{"compound": "Ru(tmm)(CO)3 adsorbed on Al-terminated RuAl(100) precovered with 6.2 CH3 per nm²", "system": "1.61 nm² cell, tmm: trimethylenemethane", "method": "rev-vdW-DF2", "shortest O–Al bond length between adsorbate and surface [Å]": 2.05, "length of the longest Ru-C bond within the adsorbed species [Å]": 2.26, "C-C bond length of the adsorbed species [Å]": 1.43, "length of the longest C-O bond within the adsorbed species [Å]": 1.18}
{"compound": "CF2C(O)CHC(CF3)O adsorbed on the Al/Cu-terminated (101) surface of θ-CuAl2", "method": "rev-vdW-DF2", "shortest O–Al bond length between adsorbate and surface [Å]": 1.80, "length of the longest O-C bond within the adsorbed species [Å]": 1.39, "longest C–C bond in the adsorbed species [Å]": 1.51, "length of the longest C-F bond within the adsorbed species [Å]": 1.37}